| Crystal | Method | Remark | Result |
|---|---|---|---|
| 4H-SiC, doped with 10^20.3 cm⁻³ Al, grown at 1725 °C with anion share 0.9 and 10^−1 bar of hydrogen | Our DFT code (r²SCAN) | hydrogen from H2 or its compound with the anion, whichever gives it the lower chemical potential | log10 of the holes per cm³ 20.11; acceptor level 0.160 eV; log10 of the solubility per cm³ 20.19; supersaturation 0.113 eV |
| Nb-doped WS2 (10^20.62 cm⁻³) grown at 600 °C with an anion share of 0.7 | VASP (PBEsol with hybrid band edges) | - | log10 of the holes per cm³ 20.62; acceptor level 0.186 eV; supersaturation 0.382 eV |
| Na-doped SnSe (10^20.4 cm⁻³) grown at 600 °C with an anion share of 1 | VASP (PBEsol with hybrid band edges) | - | log10 of the holes per cm³ 20.40; acceptor level 0.00163 eV; log10 of the compensating charge per cm³ 17.69; supersaturation 0.0655 eV |
| GaSb, doped with 10^20 cm⁻³ Zn, grown at 700 °C with anion share 0.75 and 10^−1 bar of hydrogen, annealed at 400 °C | VASP (PBEsol) | - | log10 of the holes per cm³ 20.00; acceptor level 0.0105 eV; log10 of the solubility per cm³ 20.75; supersaturation -0.531 eV |